Simulation summary

rev-vdW-DF2 gives SiI$_{3}$OCH(CH$_{3}$)$_{2}$(a) → CH$_{3}$CH(CH$_{3}$)O(a) + SiI$_{3}$(a) on the Si-terminated (111) surface of TiSi$_{2}$ with the C54 structure (remark: not checked against measurements) a ΔE of reaction with adsorbates at infinite separation of -0.78 eV.

HSE06 on r2SCAN geometries predicts that an O atom (bonded to 3 In and 1 Zn; 3.30 Å from the defect) at an O vacancy holding two H (charge 0; as two H on metals; the missing O was bonded to 3 In and 1 Ga; nearest metals In at 2.2 Å, In at 2.2 Å, In at 2.2 Å, Ga at 2.3 Å and In at 3.1 Å) in amorphous In-Ga-Zn oxide (In:Ga:Zn = 4:1:1) (remark: such values missed their lab check; a learned potential made the glass) has a NQCC C_Q for ¹⁷O of 2.70 MHz.

rev-vdW-DF2 gives the reaction Al(CH3CH(CH2)CH3)2(Cp)* → Al(CH3CH(CH2)CH3)2* + (Cp)* on Al-terminated Al3Ti(110) (remark: this method missed its lab check) an activation barrier relative to the adsorbed reactant of 0.21 eV and a transition-state energy referenced to the vapour-phase reactant of -0.66 eV.

DD-r2SCAN predicts that aluminum at the silicon position in zircon-type hafnium orthosilicate (net magnetization 1 μB (q = 0), 0 μB (q = -1)) (remark: the same atoms are lower as another defect; such values missed their lab check) has a relaxation energy in charge state 0, from the equilibrium geometry of charge state -1 of 1.16 eV, a HR factor, q = 0, starting at the q = -1 geometry of 32, an energy of the effective phonon mode at charge 0, 1D configuration coordinate for the 0/-1 transition of 30 meV, a relaxation energy in charge state -1, from the equilibrium geometry of charge state 0 of 1.51 eV, a HR factor, q = -1, starting at the q = 0 geometry of 39 and an energy of the effective phonon mode at charge -1, 1D configuration coordinate for the 0/-1 transition of 34 meV.

r²SCAN predicts that a Zn atom (bonded to 4 O; 2.42 Å from the defect) at interstitial H (charge -1; as H on metal; nearest metals In at 1.9 Å, Zn at 1.9 Å, Zn at 2.4 Å, In at 2.5 Å and Ga at 3.2 Å) in a-In–Ga–Zn–O with cation ratio In:Ga:Zn = 5:1:6 (remark: such values missed their lab check; a learned potential made the glass; usually not the lowest form at this charge) has an electric quadrupole interaction constant C_Q(⁶⁷Zn) of 11.1 MHz and a quadrupolar asymmetry of 0.70.

ωB97M-V without VV10//ωB97X-D3(BJ) predicts that gaseous AlMe(OtBu) (name: (tert-butoxo)(methyl)aluminium) has a μ$_{tot}$ of 0.73 D.

r2SCAN+rVV10 predicts that wurtzite Al$_{0.75}$Sc$_{0.25}$N with Zn on 2.08% of the cation sites and O on 2.08% of the anion sites (zero stress, one Al$_{35}$Sc$_{12}$ZnN$_{47}$O SQS supercell, coherent switching path through the planar layered-hexagonal structure) has a cell volume per cation at the saddle point of 21.43 Å3, a c/a at the transition state of 1.293 and a calculated energy band gap (at the transition state) of 2.3 eV.

PBEsol on r2SCAN geometries gives the recoil ejection of SiF from the surface of F-modified H-Si(111) (originally one H on each top Si, 5.2 F/nm² in place of H) (whole SiF group kicked along the outward surface normal, 3 Si–Si bonds to the surface, group's Si atom 1.62 Å below the topmost atom, 1.15 nm² cell, 0 K) (remark: the same calculation in r2SCAN missed its lab check on differences between elements' cohesive energies) an unrelaxed removal energy of neutral SiF (all atoms fixed) of 5.99 eV.

r2SCAN+rVV10 gives monoclinic P21/c Hf$_{0.5}$Zr$_{0.5}$O$_{2}$ with 6.25% cation-site Sr doping and 3.12% of O sites vacant for charge compensation (0% biaxial strain relative to the polar phase's (111) plane, lowest-energy orientation for this phase, one Hf$_{15}$Zr$_{15}$Sr$_{2}$O$_{62}$ SQS cell) (remark: the monoclinic phase is strongly distorted) an effective coordination number (ECN) of Sr of 6.0, a mean Sr bond length of 2.430 Å, an effective coordination number (ECN) of Hf of 6.1, a mean Hf bond length of 2.108 Å, an effective coordination number (ECN) of Zr of 6.1 and a mean Zr bond length of 2.129 Å.

optB88-vdW//rev-vdW-DF2 gives breakdown of CH$_{3}$CH(CH$_{3}$)NCCHNC(C)CH$_{3}$ already adsorbed on Al/Co-terminated CoAl(110) into CH$_{3}$CH(CH$_{3}$)NCCHN* and CH$_{3}$CC* (remark: not checked against measurements) a ΔE of reaction with adsorbates at infinite separation of 0.03 eV.

HSE06 on r2SCAN geometries predicts that an In atom (neighbours O at 1.98, 2.04, 2.09 and 2.10 Å; nearest metal In at 3.06 Å; 2.56 Å from the defect) at an O vacancy (charge +1; the missing O was bonded to 4 In; nearest metals In at 2.1 Å, In at 2.2 Å, In at 2.6 Å, In at 2.6 Å and In at 3.7 Å) in a-In–Ga–Zn–O with cation ratio In:Ga:Zn = 3:1:1 (remark: not checked against measurements; a learned potential made the glass; the structure isn't a minimum in HSE06; it may ionize in a larger cell; this method's Ga and In couplings were 30 to 70% too small in two measured radicals; the isotropic part lacks core polarization; this form is never the stable one in HSE06) has a ¹¹⁵In hyperfine tensor average (A$_{xx}$ + A$_{yy}$ + A$_{zz}$)/3 of 108 MHz, a principal hyperfine parameter A$_{ii}$ of ¹¹⁵In (smallest in magnitude) of 107 MHz, an A$_{mid}$(¹¹⁵In) (hyperfine principal value of intermediate magnitude) of 107 MHz and a ¹¹⁵In A-tensor principal value (largest by absolute value) of 110 MHz.

CCSD(T)//ωB97X-D3(BJ) predicts that gaseous c-C4H7F (name: fluorocyclobutane) has an IP_vert of 11.40 eV and an adiabatic ionization energy (AIE) of 10.02 eV.